Calculated properties

| formula | system | method | remark | log10 of the rate constant of crossing the barrier in s⁻¹ (from the adsorbed state, 800 °C) | log10 of the rate constant of crossing the barrier in s⁻¹ (from the adsorbed state, 1000 °C) |
|---|---|---|---|---|---|
| bare silicon (001) wafer surface, 2×1 reconstructed | reaction SiHCl3(g) → SiCl3* + H* (dissociative adsorption) at neighbouring atoms of two dimers in one row (bare Ge and bare Ge), A = 2.36 nm² per surface cell | transition-state theory on HSE06-D3(BJ)//r²SCAN+rVV10 | r2SCAN+rVV10 missed its lab check on barriers; a state with two lone dangling bonds may have a lower, spin-polarized form | 9.4 | 9.8 |